{"formula": "AgIn₅Se₈(001) (P-42m)/Ga₂O₃(100) (C2/m) stack", "xc": "r²SCAN+rVV10 with HSE06 band edges", "VBO (AgIn₅Se₈ relative to Ga₂O₃) [eV]": 1.98, "CBO (AgIn₅Se₈ relative to Ga₂O₃) [eV]": -1.01}
{"formula": "P63/mmc BN(0001) on Pnma GeSe(100)", "xc": "r²SCAN+rVV10 with HSE06 band edges", "VBO (BN relative to GeSe) [eV]": -1.79, "CBO (BN relative to GeSe) [eV]": 2.39}
{"formula": "La₂SiO₅(10-1) (P2₁/c)/MgCl₂(0001) (P-3m1) stack", "xc": "r²SCAN+rVV10 with HSE06 band edges", "VBO (La₂SiO₅ relative to MgCl₂) [eV]": 2.09, "CBO (La₂SiO₅ relative to MgCl₂) [eV]": 1.33}
{"formula": "BAs(111)B (F-43m)/TiO₂(110) (P4₂/mnm) stack", "xc": "r²SCAN+rVV10 with HSE06 band edges", "VBO (BAs relative to TiO₂) [eV]": 3.13, "CBO (BAs relative to TiO₂) [eV]": 1.51}
{"formula": "BaO(100) (Fm-3m)/GeSe(100) (Pnma) stack", "xc": "r²SCAN+rVV10 with HSE06 band edges", "VBO (BaO relative to GeSe) [eV]": -0.704, "CBO (BaO relative to GeSe) [eV]": 1.19}
{"formula": "AlInP₂(112) (P-4m2) [zincblende (110)]/Si(110) (Fd-3m) stack, coincidence cell 2", "xc": "r²SCAN+rVV10 with HSE06 band edges", "VBO (AlInP₂ relative to Si) [eV]": -0.507, "CBO (AlInP₂ relative to Si) [eV]": 0.564}
{"formula": "R-3m CuRhO2(10-14) on I-42d AgAlTe2(101)", "xc": "r²SCAN+rVV10 with HSE06 band edges", "VBO (CuRhO₂ relative to AgAlTe₂) [eV]": -0.788, "CBO (CuRhO₂ relative to AgAlTe₂) [eV]": -0.459}
{"formula": "P43212 SiO2(101) on Fd-3m Si(110), fit 3", "xc": "r²SCAN+rVV10 with HSE06 band edges", "VBO (SiO₂ relative to Si) [eV]": -3.95, "CBO (SiO₂ relative to Si) [eV]": 2.53, "experimental value": "the interface of SiO2 with Si: valence band offset 4.9 eV (Si's edge is the higher, approximate, amorphous gate oxide on Si), conduction band offset 3.2 eV (SiO2's edge is the higher, thermally grown amorphous oxide on silicon)"}
{"formula": "Ca₃SiO(001) (Pnma)/GaN(110) (F-43m) stack", "xc": "r²SCAN+rVV10 with HSE06 band edges", "VBO (Ca₃SiO relative to GaN) [eV]": 2.85, "CBO (Ca₃SiO relative to GaN) [eV]": 0.404}
{"formula": "AlP(110) (F-43m)/MoSe₂(0001) (P6₃/mmc) stack", "xc": "r²SCAN+rVV10 with HSE06 band edges", "VBO (AlP relative to MoSe₂) [eV]": -1.09, "CBO (AlP relative to MoSe₂) [eV]": -0.230}
{"formula": "R-3m Sb2Te2Se(0001) on P63/mmc MoS2(0001)", "xc": "r²SCAN+rVV10 with HSE06 band edges", "VBO (Sb₂Te₂Se relative to MoS₂) [eV]": 0.855, "CBO (Sb₂Te₂Se relative to MoS₂) [eV]": -0.385}
{"formula": "AgCoO₂(10-12) (P6₃/mmc)/Te(10-10) (P3₁21) stack", "xc": "r²SCAN+rVV10 with HSE06 band edges", "VBO (AgCoO₂ relative to Te) [eV]": -1.44, "CBO (AgCoO₂ relative to Te) [eV]": 0.939}